Computed values

| Formula | System | Method | Remark | avg. ICOHP (Co–Co back bonds, intact), before modification, surface Co binding 1 added Cl [eV] | ⟨ICOHP⟩ of intact Co–Co backbonds, after modification, surface Co with 1 added Cl [eV] |
|---|---|---|---|---|---|
| Cl-covered Co(0001) at a coverage of 1.6 Cl atoms/nm², starting from the clean surface | A = 0.63 nm² per surface cell | r2SCAN+rVV10 | from a provisional projection | -1.26 | -1.16 |